Calculated properties

formula; system; method; B-Br distance (forming bond) [Å]; B-Br Mayer bond order (forming bond)
the transition state of the gas-phase ligand exchange SiH2Br2 + BH3 → SiH3Br + BH2Br; singlet path; ωB97X-D3(BJ); 2.10; 0.78